DFT results

Compound & Space group & Method & Result \\
\hline
KAl2(PO4)2(OH)·4H2O & Pba2 & r2SCAN+rVV10 & ∂E$_g$/∂p 78.7 meV/GPa; computed band-gap deformation potential dE_g/d ln V -4.67 eV; computed a$_V$ (lowest direct gap) -4.67 eV; K 59.4 GPa \\
triclinic Au$_2$SCl$_2$ & P$\bar{1}$ & r2SCAN+rVV10 & ∂E$_g$/∂p -6.7 meV/GPa; computed band-gap deformation potential dE_g/d ln V 0.19 eV; computed a$_V$ (lowest direct gap) 0.74 eV; K 28.4 GPa \\
rhombohedral Y$_2$Cs$_3$Br$_9$ & R$\bar{3}$c & r2SCAN+rVV10 & ∂E$_g$/∂p -106 meV/GPa; computed band-gap deformation potential dE_g/d ln V 1.72 eV; computed a$_V$ (lowest direct gap) 1.72 eV; K 16.1 GPa \\
tetragonal Mg$_2$CuF$_6$ & P4$_2$/mnm & r²SCAN & ∂E$_g$/∂p 3.6 meV/GPa; computed band-gap deformation potential dE_g/d ln V -0.40 eV; computed a$_V$ (lowest direct gap) -0.40 eV; logarithmic volume derivative of the magnetic moment 0.01; K 112 GPa \\
wurtzite-stannite CdLi$_2$GeS$_4$ & - & r²SCAN & ∂E$_g$/∂p 68.4 meV/GPa; computed band-gap deformation potential dE_g/d ln V -2.87 eV; computed a$_V$ (lowest direct gap) -2.87 eV; K 41.9 GPa \\
trigonal IrAlLaO$_6$ & P$\bar{3}$1c & r²SCAN & ∂E$_g$/∂p -3.4 meV/GPa; computed band-gap deformation potential dE_g/d ln V 0.51 eV; computed a$_V$ (lowest direct gap) 0.30 eV; logarithmic volume derivative of the magnetic moment 0.07; K 149 GPa \\
monoclinic BaLiB$_3$S$_6$ & Cc & r²SCAN & ∂E$_g$/∂p -39.5 meV/GPa; computed band-gap deformation potential dE_g/d ln V 0.79 eV; computed a$_V$ (lowest direct gap) 0.66 eV; K 19.9 GPa \\
BeHgTe2 & Pmc2_1, orthorhombic & r2SCAN+rVV10 & ∂E$_g$/∂p -16.8 meV/GPa; computed band-gap deformation potential dE_g/d ln V 0.85 eV; computed a$_V$ (lowest direct gap) -2.52 eV; K 50.5 GPa \\
CaAg2PdF6 & C2/m & r²SCAN & ∂E$_g$/∂p -58.8 meV/GPa; computed band-gap deformation potential dE_g/d ln V 3.02 eV; computed a$_V$ (lowest direct gap) 3.02 eV; K 51.3 GPa \\
C4H12F6N2Si & C2/c & r2SCAN+rVV10 & ∂E$_g$/∂p 207 meV/GPa; computed band-gap deformation potential dE_g/d ln V -3.44 eV; computed a$_V$ (lowest direct gap) -3.57 eV; K 16.6 GPa \\
Ruddlesden–Popper Nb$_2$SrLi$_2$O$_7$ & I4/mmm & r²SCAN & ∂E$_g$/∂p 12.0 meV/GPa; computed band-gap deformation potential dE_g/d ln V -1.10 eV; computed a$_V$ (lowest direct gap) 0.39 eV; K 92.0 GPa \\
orthorhombic TiY$_2$BaN$_4$ & Cmcm & r²SCAN & ∂E$_g$/∂p 1.1 meV/GPa; computed band-gap deformation potential dE_g/d ln V -0.14 eV; computed a$_V$ (lowest direct gap) 0.46 eV; K 131 GPa \\
orthorhombic AgIO$_3$ & Pbca & r2SCAN+rVV10 & ∂E$_g$/∂p -10.9 meV/GPa; computed band-gap deformation potential dE_g/d ln V 0.46 eV; computed a$_V$ (lowest direct gap) 0.08 eV; K 41.9 GPa \\
orthorhombic NaCHN$_4$·H$_2$O & Pmma & r2SCAN+rVV10 & ∂E$_g$/∂p -131 meV/GPa; computed band-gap deformation potential dE_g/d ln V 3.46 eV; computed a$_V$ (lowest direct gap) 3.43 eV; K 26.4 GPa \\
Ca3SbN & Pm-3m & r²SCAN & ∂E$_g$/∂p -27.1 meV/GPa; computed band-gap deformation potential dE_g/d ln V 1.70 eV; computed a$_V$ (lowest direct gap) 1.70 eV; K 62.7 GPa \\
NaAg3ZrTe4 & P-43m & r2SCAN+rVV10 & ∂E$_g$/∂p -13.1 meV/GPa; computed band-gap deformation potential dE_g/d ln V 0.42 eV; computed a$_V$ (lowest direct gap) 0.18 eV; K 32.1 GPa \\